DFT results

crystal, symmetry, system, theory, remark, result
w-AlN, -, "nitrogen on the aluminum site (NAl), net spin 0 μB at charge 0 and 1 μB at charge -1, in a metastable form at charge 0", DFT-HSE06, a lower electronic state was found; such values missed their lab check, full width at half maximum of the emission band at 0 K for electron capture at charge 0 0.56 eV; FWHM at 0 K of the luminescence from hole capture by a centre of charge -1 0.55 eV
amorphous indium zinc oxide (In:Zn = 1:5 in atomic ratio) with interstitial oxygen, -, "at a site where it rests at charge 0 as a peroxide ion, with O bonded to Zn at 1.99 Å, In at 2.21 Å, and O bonded to Zn at 2.03 Å, In at 2.20 Å, In at 2.47 Å, Fermi level at the conduction band minimum, against ½O2", HSE06 (relaxed in HSE06), "a learned potential made the glass; not checked against measurements, and a related check on crystals missed; one site in one model; includes a lasting rearrangement of the glass", ΔE_f (charge -1) 0.36 eV
an interstitial O2 molecule in amorphous In-Ga-Zn oxide (In:Ga:Zn = 1:4:1), -, "at a site beside a void where it rests at charge 0 as a triplet O2 molecule, with O bonded to no metal, and O bonded to In at 2.62 Å, Fermi level at the conduction band minimum, against O2 gas", HISS, "a learned potential made the glass; not checked against measurements, and a related check on crystals missed; without dispersion; one site in one model; includes a lasting rearrangement of the glass", ΔE_f (charge 0) 1.82 eV
amorphous ternary oxide containing indium and zinc in a mole ratio of 1 to 3, -, "O atom (bonded to 2 In and 2 Zn at 1.97 to 2.18 Å) (the lower in coupling of 2 such), defect-free, quenched sample 3", DFT-r2SCAN, such values missed their lab check; a learned potential made the glass, C_Q(¹⁷O) -1.60 MHz; quadrupole asymmetry parameter η 0.36
zinc-blende GaP, F-43m, "S on P's site, charge +1, no free-carrier scattering, 1e20 defects/cm³", HSE06 (partly with r2SCAN force constants) + T-matrix and Boltzmann transport, the same calculation in r2SCAN missed its lab check on dopants that give free carriers; the defect's scattering is probably a little low, mean phonon scattering rate at 0.5 THz due solely to defect-induced IFC changes 0.00083 ns⁻¹; mean phonon scattering rate at 1 THz due solely to defect-induced IFC changes 0.017 ns⁻¹; mean phonon scattering rate at 1.5 THz due solely to defect-induced IFC changes 0.13 ns⁻¹; mean phonon scattering rate at 2 THz due solely to defect-induced IFC changes 0.95 ns⁻¹; mean phonon scattering rate at 3 THz due solely to defect-induced IFC changes 17 ns⁻¹
head-to-tail 90° (011) wall in oIII-phase (Pca21) ZrO2, -, "a twin that exchanges b and c, by the operation (-a,c,b)", HSE06 on r2SCAN+rVV10 geometries, not checked against measurements, "domain wall energy 513.2 mJ/m²; domain-wall migration barrier for a one-step shift of the whole wall, with O staying in its cation tetrahedron 87.1 mJ/m²"
the reaction CO* → C* + O* on Si-terminated C49-TiSi2(021) (axes a < c < b), -, -, harmonic transition-state theory on rev-vdW-DF2, this method missed its lab check on barriers, log10 of the forward rate coefficient in s⁻¹ at 200 °C 3.6; log10 of the forward rate coefficient in s⁻¹ at 300 °C 5.1; log10 of the forward rate coefficient in s⁻¹ at 400 °C 6.1; log10 of the reverse reaction rate per site in s⁻¹ at unit coverages and 300 °C -8.9; log₁₀ of the surface reaction probability per collision from the gas phase at 300 °C -1.3
"O-transfer step from adsorbed CCO to the Ru(10-15) surface, CCO* → C2* + O*", -, -, rev-vdW-DF2, not checked against measurements, "reaction energy relative to isolated adsorbed species, without coadsorbate interactions -0.94 eV"
amorphous SiO2 with 4.1 OH per nm², -, "reaction [C7H18NO2Si]* + Ru(tmm)(CO)3 → [C7H18NO2Si]Ru(tmm)(CO)2* + CO (Ru(tmm)(CO)3 = tricarbonyl(trimethylenemethane)ruthenium) at a full inhibitor layer of (3-aminopropyl)triethoxysilane (bound by APTES + H* → SiC7H18NO2* + C2H6O; 1.4 per nm²), 1.45 nm² cell", r2SCAN+rVV10, an unconfirmed saddle; one patch of a glass that a learned potential made; other bonds change too; the slab has a lower form, transition-state Bader charge of the reacting N atom -1.07 e; transition-state Bader charge of the reacting Ru atom 0.89 e; transition-state Bader charge of the reacting C atom 1.06 e
*CH2CC → *CHCC + *H on the Al/Rh-terminated RhAl(110) facet, -, -, r2SCAN+rVV10//rev-vdW-DF2, the same calculation in rev-vdW-DF2 missed its lab check, "E_TS − E_IS, with the adsorbed reactant as initial state 1.14 eV"
gaseous Si(NCO)(NMe2)3, -, -, PBE0-D3(BJ), -, "shortest Si-N distance, centre to ligand 1.704 Å; longest silicon-nitrogen distance from centre to ligand 1.735 Å; IAO charge on the central Si 1.52 e; Bader charge of the central Si atom 3.17 e"
"amorphous WO3 with an OH density of 4.1 nm⁻², as a model of native W oxide", -, "reaction Ru(tmm)(CO)3 → Ru(tmm)(CO)2* + CO (Ru(tmm)(CO)3 = tricarbonyl(trimethylenemethane)ruthenium) at a full inhibitor layer of butylphosphonic acid (bound by BuPO3H2 + OH* → PC4H10O3* + H2O; 1.4 per nm²), less one molecule per cell,, 1.46 nm² cell", optB88-vdW//r2SCAN+rVV10, not checked against measurements; one patch of a glass that a learned potential made, reaction energy from the separated reactants to the adsorbed products 0.35 eV; ΔE_r for non-interacting reactants going to non-interacting products 0.69 eV
Pd atom adsorbed on divacancy-defective free-standing graphene, -, -, HSE06+rVV10 on r2SCAN+rVV10 geometries, not checked against measurements; leaving the opening costs more, energy barrier for passing through the monolayer from the landing site 0.07 eV
first intermediate in the aqueous cleavage of the Si-O bond of SiF3-OSi(OH)3 (a cluster model of SiO2) by HF2⁻ with NH4⁺, -, "3 further explicit waters, etchant at 1 mol/L, its parts already together, associative path; at this point: adduct", ωB97M-V/SMD//B3LYP-D4, -, WBI(Si–O_leaving) 0.68; IAO partial charge of the central Si 2.05 e; IAO charge on the leaving O -1.03 e
oxygen vacancy near the a-Al2O3/a-InGaZnO4 interface, -, "1.6 Å into the amorphous InGaZnO4 from interface 2, at a site bonded to 2 In + 2 Zn", DFT-HSE06, one site in one model; one charge is only metastable; the glass itself may hold the carrier; includes a wider rearrangement of the stack; not converged with the cell's size; a lower structure may be missing; this method missed its lab check; includes rebonding, "unrelaxed trap level (+1 → +2, initial-state geometry) above the valence band top of amorphous InGaZnO4 1.42 eV; E(q = +2, geometry of q = +1) − E(q = +2, relaxed geometry) 1.88 eV; configuration coordinate displacement ΔQ for the +2/+1 transition 13.0 amu^½ Å"
"Mo–Cd pair (neutral atoms, isolated)", -, "lowest electronic state found, head-on collision, by centre-of-mass energy", scalar-relativistic Hartree-Fock, not checked against measurements, distance of closest approach at 1 eV 2.509 Å; distance of closest approach at 3 eV 2.202 Å; distance of closest approach at 10 eV 1.853 Å; distance of closest approach at 30 eV 1.537 Å; distance of closest approach at 100 eV 1.196 Å; distance of closest approach at 300 eV 0.934 Å